First-principles data

ordered Mg0.75Zn0.25Te in P-43m by PBE0 → calculated largest Eg near the Fermi energy 3.506 eV, calculated energy separation between the highest filled and lowest empty states 3.506 eV
lithium hafnate in C2/m, substitutional Nb on the Hf site (Nb_Hf), 16.7% Nb by vdW-DF → calculated largest Eg near the Fermi energy 2.982 eV, calculated energy separation between the highest filled and lowest empty states 0.272 eV
InSc2YN4 in Pmm2, under +2% of biaxial strain in the (001) plane (on the ordered crystal's own axes) by vdW-DF-cx → calculated largest Eg near the Fermi energy 0.708 eV, calculated energy separation between the highest filled and lowest empty states 0.708 eV
InAl4P3As2 in Cm, neutral H interstitial, 30-atom cell by GGA-PBE → calculated largest Eg near the Fermi energy 0.810 eV, calculated energy separation between the highest filled and lowest empty states 0.000 eV
aluminum oxide in R-3 by HSE06@PBE → calculated largest Eg near the Fermi energy 7.481 eV, calculated energy separation between the highest filled and lowest empty states 7.481 eV; vs measured: Al2O3 (α (sapphire), R-3c): band gap = 8.8 eV
PTO in Cmm2, substitutional N on the O site (N_O) (2-fold site), under -2.4% of biaxial strain in the (110) plane, 1 in 24 by r²SCAN → calculated largest Eg near the Fermi energy 1.116 eV, calculated energy separation between the highest filled and lowest empty states 0.625 eV
zinc metagermanate ilmenite by HSE → calculated largest Eg near the Fermi energy 3.904 eV, calculated energy separation between the highest filled and lowest empty states 3.904 eV
ordered Ga0.5Al0.5As in Cm, substitutional Se on the As site (Se_As) (site 1 of 4), under -0.8% of biaxial strain in the (100) plane ({0001} on the underlying hexagonal axes), 12.5% Se by GGA-PBE → calculated largest Eg near the Fermi energy 0.676 eV, calculated energy separation between the highest filled and lowest empty states 0.000 eV